| compound | space group | system | theory | remark | result |
|---|---|---|---|---|---|
| B1 CTa | - | - | DFT-LDA | - | DOS near EF (about ±0.2 eV) 0.317 states/eV per atom; average band velocity magnitude at EF 9.514 10⁵ m/s |
| TiTaSiGe | Pmmn | -1.2% biaxial strain in the (100) plane | revPBE | - | DOS near EF (about ±0.2 eV) 0.468 states/eV per atom |
| AgClNiP | R3m, No. 160 | - | WC | doubtful: the average over energy may be far from the value at the Fermi level itself, and can even change the other way | DOS near EF (about ±0.2 eV) 0.619 states/eV per atom |
| AgAlCuPt | Pmmm, No. 47 | +1.2% uniaxial strain along [001] | GGA-PBE | - | DOS near EF (about ±0.2 eV) 0.376 states/eV per atom; strain energy 0.828 meV atom⁻¹; uniaxial stress (tension positive) 1.544 GPa |
| FeMnPd6 | Fm-3m, No. 225 | +1.5% biaxial strain in the (001) plane | GGA-PBEsol | - | DOS near EF (about ±0.2 eV) 0.760 states/eV per atom; largest local spin magnetic moment μ_spin 3.858 Bohr magnetons; strain energy 3.625 meV atom⁻¹; ⟨σ∥⟩ (tension positive) 2.683 GPa |
| Cu3Ni3Sn2 | R-3m, No. 166 | at 5 GPa | GGA-PBE | - | DOS near EF (about ±0.2 eV) 0.444 states/eV per atom |
| monoclinic BaBiO3 | C2/m | +6.75% shear strain between [010] and [001] | RPBE | - | DOS near EF (about ±0.2 eV) 0.080 states/eV per atom; strain energy 10.99 meV atom⁻¹; σ_shear 3.004 GPa |
| LaSb2As3 | P-6m2 | - | r²SCAN | doubtful | DOS near EF (about ±0.2 eV) 0.292 states/eV per atom |
| Al2B2MnV | Amm2, No. 38 | -1% biaxial strain in the (001) plane | GGA-PBEsol | - | DOS near EF (about ±0.2 eV) 0.438 states/eV per atom; near-EF spin polarization 32.72 %; largest local spin magnetic moment μ_spin 0.690 Bohr magnetons; strain energy 2.113 meV atom⁻¹; ⟨σ∥⟩ (tension positive) -3.474 GPa |
| GaAlCO | P3m1 | at 5 GPa | MS2 | doubtful: the average over energy may be far from the value at the Fermi level itself, and can even change the other way | DOS near EF (about ±0.2 eV) 0.096 states/eV per atom |
| NbSn2O6 | P-3m1 | - | r²SCAN | - | DOS near EF (about ±0.2 eV) 0.335 states/eV per atom |
| Ge2Ir3La | P6/mmm, No. 191 | +3% uniaxial strain along [1-100], other dimensions held | GGA-PBEsol | - | DOS near EF (about ±0.2 eV) 0.328 states/eV per atom; strain energy 15.11 meV atom⁻¹; uniaxial stress (tension positive) 8.896 GPa |